Calculated properties

Task: estimate the LDA result for SnN2 in Pa-3.
Answer: volume 10.6 Å³/atom

Q: What does PBEsol give for B2 IrAl in Pm-3m (-0.75% uniaxial strain along [001])?
A: The volume is 13.3 Å³/atom.

Task: estimate the r2SCAN+SOC result for PdZn$_3$ in Cmcm.
Answer: volume 14.0 Å³/atom

Task: estimate the WC result for LaLuO$_6$Y$_2$ in P3m1.
Answer: volume 13.8 Å³/atom

Q: What does PET-OMat-S (machine-learned potential) give for Al$_2$InP$_2$Sb in I$\bar{4}$m2 (under 8 GPa pressure)?
A: The mean lattice thermal conductivity at 300 K is 14.61 W/(m K), the lattice thermal conductivity across the c axis at 300 K is 16.82 W/(m K) and the mean lattice thermal conductivity at 300 K with a single isotope of each element is 14.69 W/(m K).

Q: What does MN12-SX give for magnesium boron nitride in P4/mmm ((001)-plane biaxial strain: +1.6%)?
A: The calculated band gap is 1.17 eV.

Task: estimate the rVV10 result for Br$_2$ILa in Cmc2$_1$.
Answer: hole mass (harmonic mean over directions) 0.729 m_e, shear modulus (Hill average) 11.27 GPa, Young's modulus (Hill average) 29.11 GPa, highest zone-centre vibration of the computed cell 158.6 cm⁻¹, energy of mixing from LaI3 and LaBr3 in the Cmcm structure 10.01 meV/atom and Poisson's ratio (Hill average) 0.291

Q: What does PBEsol on HSE06 bands+SOC give for CuPt-ordered GaP$_{0.5}$As$_{0.5}$ in R3m ((0001)-plane biaxial strain: +1%) (remark: doubtful)?
A: The electron mobility at 300 K (normal to the strained plane) is 998.6 cm²/(V s).
In the lab, GaP0.5As0.5 (alloy, F-43m) shows an electron mobility of 250 cm²/(V s) (single crystal, film, 1.5e+17 carriers per cm³, 300 K, epitaxial, n-type, Se, Te or Sn doped).

Q: What does HSE06 give for Au$_6$CdPd in I4/mmm?
A: The volume is 17.4 Å³/atom.

Q: What does PBEsol give for CaTl2I4 in C2/m?
A: The lattice constant a is 14.76 Å, the lattice constant b is 4.598 Å, the lattice constant c is 9.387 Å, the density is 5.664 g/cm³, the mean distance to the nearest neighbour is 3.170 Å and the β of the conventional cell is 118.3 °.

Task: estimate the r2SCAN result for S$_2$Sc$_2$Se$_2$Sr in Cccm.
Answer: static permittivity 10.5

Q: What does r2SCAN+D3(BJ)-ATM give for Pd$_3$W in I4/mmm?
A: The density of states within about 0.2 eV of the Fermi level is 0.612 states/eV per atom and the mean Fermi velocity is 4.208 10⁵ m/s.

Task: estimate the HSE06 result for NbPd$_3$ in P6$_3$/mmc (remark: doubtful: it includes the strain energy of another functional's geometry).
Answer: energy of formation -0.52 eV/atom

Q: What does PBEsol give for Sn2InN in R3m?
A: The calculated band gap is 0.00 eV.

Task: estimate the PBEsol+SOC result for AlCrNiTi in F$\bar{4}$3m.
Answer: density of states within about 0.2 eV of the Fermi level 1.829 states/eV per atom, largest spin moment on one atom 1.622 μB and largest orbital moment on one atom, in size 0.018 μB

Task: estimate the LDA result for CsK3S2 in P-4m2.
Answer: calculated smallest direct gap 1.899 eV